Simulation summary

[r²SCAN ΔSCF on r²SCAN+rVV10 geometries] hydroxylated wurtzite ZnO(0001) with a bridging OH density of 5.6 × 10¹⁴ cm⁻², surface O atom (bonded to H and Zn, and to Sn of the adsorbate; 0.7 Å above the adsorbate-free surface's top heavy atom) beside the adsorbed product of the step O-H* + SnI4 → O-SnI3* + HI, surface concentration Γ = 0.92 nm⁻² (remark: its lab check passed, but had no case like this; the slab has an unscreened polarization field; the product may have lower forms): final-state contribution to the O 1s core-level shift relative to the substrate peak = 0.74 eV